First-principles data

MgGeN$_{2}$ [P3m1, #156] was studied in PBEsol+D3, where its volume equals 12 Å³ per atom. Experimentally, InP (F-43m) has a surface energy of 0.86 J/m² ((110) face, fracture surface energy). Within r2SCAN, the (11-20) surface of wurtzite InP [P63mc] (4.1 Å film) is found to have a surface energy of 0.6 J/m2.